Simulation summary

| formula | symmetry | method | result |
|---|---|---|---|
| PbC2NH8I2Br | P1, triclinic | HSE06 with spin-orbit coupling | linear coefficient of the conduction edge's spin splitting in HSE06 2.15 eV Å; overall share of the conduction edge's spins on one axis in HSE06 50 %; excess of the least direct gap over the band gap with spin-orbit coupling in HSE06 0.01 eV; overall share of the valence edge's spins on one axis in HSE06 73 %; valley splitting of the valence edge in HSE06 0.000 meV; share of Rashba's pattern in the conduction edge's spins in HSE06 52 % |
| NaInSb4 | C2 | r²SCAN+rVV10 | volume 32 Å³/atom |
| O6SbScSr2 | P21/c, monoclinic | hybrid DFT (HSE06) | computed least direct gap 5.70 eV |
| N3OSc4 | Pm-3m, cubic | DFT (r2SCAN) | shear modulus 164 GPa; Young's modulus 391 GPa |